Calculated properties

Compound & Symmetry & Method & Result \\
\hline
Li₂Sn₂O₅ & #37 & HSE06@PBE & computed smallest direct gap 3.584 eV \\
InScAlAs3 & Imm2 & PET-OMAD-S (machine-learned potential) & volume 26.2 Å³ per atom \\